According to r2SCAN, intermetallic MoPd2 in No. 139 (with the lattice vectors of TaPd2) has a nearest-neighbor distance averaged over all atoms of 2.753 angstrom and an average distance from the Mo site to its 10 nearest neighbors of 2.765 angstrom.

At the r2SCAN level, In2Al3PAs4 in No. 119 (shear strain of +2.4% between the [001] and [100] directions) shows a nearest-neighbor distance averaged over all atoms of 2.474 angstrom, a minimum first-shell coordination distance d_min of In of 2.601 angstrom and a longest center-to-vertex distance in the In coordination polyhedron of 2.624 angstrom.

According to HSE06+D3, 2H-GaS (shear strain of +1.2% between the [1-100] and [0001] directions) has a nearest-neighbor distance averaged over all atoms of 2.327 angstrom, a minimum first-shell coordination distance d_min of Ga of 2.327 angstrom and a longest center-to-vertex distance in the Ga coordination polyhedron of 2.455 angstrom.

According to r2SCAN, NiCuIn in Imma (on the lattice of NiAuIn) has a nearest-neighbor distance averaged over all atoms of 2.627 angstrom and an average distance from the Cu site to its 10 nearest neighbors of 2.866 angstrom.

At the HSE06 level, Ca2IrH5 (calcium iridium hydride) in No. 107 (with the lattice vectors of Sr2IrH5) shows a nearest-neighbor distance averaged over all atoms of 1.933 angstrom and an average distance from the Ca site to its 10 nearest neighbors of 2.715 angstrom.

According to PBEsol, Mn3Si (manganese silicide) in No. 194 (with the lattice vectors of Mn3Ge) has a nearest-neighbor distance averaged over all atoms of 2.505 angstrom and an average distance from the Si site to its 12 nearest neighbors of 2.541 angstrom.

According to r2SCAN+D3(BJ), 3R-NbS2 in No. 160 (shear strain of +3% between the [11-20] and [0001] directions) has a nearest-neighbor distance averaged over all atoms of 2.469 angstrom, a minimum first-shell coordination distance d_min of Nb of 2.467 angstrom and a longest center-to-vertex distance in the Nb coordination polyhedron of 2.477 angstrom.

According to r2SCAN, Cu3Au-type Ni3Mn (with the lattice vectors of Ni3Pd) has a nearest-neighbor distance averaged over all atoms of 2.551 angstrom and an average distance from the Mn site to its 12 nearest neighbors of 2.551 angstrom.

At the r2SCAN level, Sc2C in P-3m1 (+1% biaxial strain in the (0001) plane, other dimensions held) shows a nearest-neighbor distance averaged over all atoms of 2.292 angstrom, a minimum first-shell coordination distance d_min of C of 2.292 angstrom and a longest center-to-vertex distance in the C coordination polyhedron of 2.292 angstrom.

At the r2SCAN level, Al3B3As4Sb2 in No. 156 ((0001) in-plane biaxial strain of +1.5%, no out-of-plane cell relaxation) shows a nearest-neighbor distance averaged over all atoms of 2.305 angstrom, a minimum first-shell coordination distance d_min of Sb of 2.278 angstrom and a longest center-to-vertex distance in the Sb coordination polyhedron of 2.540 angstrom.

According to r2SCAN, intermetallic NiCu in No. 187 (with the lattice vectors of PdCu) has a nearest-neighbor distance averaged over all atoms of 2.635 angstrom and an average distance from the Ni site to its 12 nearest neighbors of 2.667 angstrom.

According to PBEsol, BaIr2Si2 (barium iridium silicide) in No. 139 (with the lattice vectors of BaCo2Si2) has a nearest-neighbor distance averaged over all atoms of 2.507 angstrom and an average distance from the Ir site to its 4 nearest neighbors of 2.329 angstrom.

At the r2SCAN level, intermetallic V6WSn in No. 200 (with the lattice vectors of V6WGe) shows a nearest-neighbor distance averaged over all atoms of 2.387 angstrom and an average distance from the Sn site to its 12 nearest neighbors of 2.699 angstrom.

At the r2SCAN level, MnHfF6 (manganese hafnium fluoride) in No. 148 shows a nearest-neighbor distance averaged over all atoms of 2.014 angstrom and an average distance from the Hf site to its 6 nearest neighbors of 2.001 angstrom.

At the HSE06+D3 level, 2H-WSe2 in No. 194 (shear strain of +4.5% between the [1-100] and [11-20] directions) shows a nearest-neighbor distance averaged over all atoms of 2.497 angstrom, a minimum first-shell coordination distance d_min of W of 2.497 angstrom and a longest center-to-vertex distance in the W coordination polyhedron of 2.532 angstrom.

According to PBEsol, Ge3SnTe4 in No. 121 (with the lattice vectors of Cd3SnTe4) has a nearest-neighbor distance averaged over all atoms of 2.855 angstrom and an average distance from the Ge site to its 4 nearest neighbors of 2.830 angstrom.

According to r2SCAN+D3(BJ), In3GaTe2Se2 in No. 160 (shear strain of +1.5% between the [1-100] and [11-20] directions) has a nearest-neighbor distance averaged over all atoms of 2.692 angstrom, a minimum first-shell coordination distance d_min of Se of 2.562 angstrom and a longest center-to-vertex distance in the Se coordination polyhedron of 2.666 angstrom.

At the r2SCAN level, GaB3N3As in R3m (on the lattice of AlB3N3As) shows a nearest-neighbor distance averaged over all atoms of 1.611 angstrom and an average distance from the Ga site to its 3 nearest neighbors of 1.867 angstrom.

According to r2SCAN, intermetallic YZn4Ag in No. 216 (with the lattice vectors of YPd4Ag) has a nearest-neighbor distance averaged over all atoms of 2.794 angstrom and an average distance from the Zn site to its 6 nearest neighbors of 2.646 angstrom.

At the r2SCAN level, intermetallic In2PdNi in No. 123 (shear strain of +4.5% between the [001] and [100] directions) shows a nearest-neighbor distance averaged over all atoms of 2.712 angstrom, a minimum first-shell coordination distance d_min of Ni of 2.712 angstrom and a longest center-to-vertex distance in the Ni coordination polyhedron of 2.830 angstrom.

According to r2SCAN+D3(BJ), HfPtS4 in P-3m1 (on the lattice of HfZrS4) has a nearest-neighbor distance averaged over all atoms of 2.479 angstrom and an average distance from the Pt site to its 6 nearest neighbors of 2.414 angstrom.

At the r2SCAN level, VSi in P213 (on the lattice of CrSi) shows a nearest-neighbor distance averaged over all atoms of 2.308 angstrom and an average distance from the V site to its 13 nearest neighbors of 2.608 angstrom.

According to r2SCAN, Sc5C3N in No. 186 (shear strain of +3% between the [0001] and [1-100] directions) has a nearest-neighbor distance averaged over all atoms of 2.137 angstrom, a minimum first-shell coordination distance d_min of Sc of 2.061 angstrom and a longest center-to-vertex distance in the Sc coordination polyhedron of 2.318 angstrom.

According to HSE06, CdZn4S3Te2 in No. 160 ((11-20) in-plane biaxial strain of +1.5%, no out-of-plane cell relaxation) has a nearest-neighbor distance averaged over all atoms of 2.444 angstrom, a minimum first-shell coordination distance d_min of Zn of 2.354 angstrom and a longest center-to-vertex distance in the Zn coordination polyhedron of 2.687 angstrom.